First-principles data

PBEsol+D3(BJ) gives AlCd₈ (space group I4/mmm) a density of states within about 0.2 eV of the Fermi level of 0.335 states/eV per atom.